Formula	Symmetry	Case	Theory	Remark	Result
ordered Zr0.5Ti0.5Te2	P2/m	-1% strain applied along the [001] axis	rSCAN	doubtful	density of states within about 0.2 eV of the Fermi energy 0.306 states/eV per atom
PtPd2Se6	C2/m	-	r2SCAN+rVV10	-	density of states within about 0.2 eV of the Fermi energy 0.314 states/eV per atom
Ti6Si2BC	C2/m	-	TM	-	density of states within about 0.2 eV of the Fermi energy 0.655 states/eV per atom
Sc3CoIn2	P4/mmm	at 5 GPa	PBEsol+SOC	-	density of states within about 0.2 eV of the Fermi energy 0.581 states/eV per atom; magnitude of the largest atomic orbital magnetic moment 0.026 μ_B
Zr2S3Se	Fmm2	at 4 GPa	r2SCAN+D3(BJ)	-	density of states within about 0.2 eV of the Fermi energy 0.354 states/eV per atom
MnPtFe4	Cmmm	-	DFT-PBEsol	-	density of states within about 0.2 eV of the Fermi energy 0.889 states/eV per atom; electron spin polarization in an energy window around EF 16.62 %; highest spin magnetic moment among all atomic sites 3.002 μ_B
ScZr2Ag3Al3	Amm2	-	DFT-PBEsol	-	density of states within about 0.2 eV of the Fermi energy 0.551 states/eV per atom
Co3AlNi4	P2/m	-	DFT-PBEsol	-	density of states within about 0.2 eV of the Fermi energy 1.186 states/eV per atom; electron spin polarization in an energy window around EF -66.17 %; highest spin magnetic moment among all atomic sites 1.468 μ_B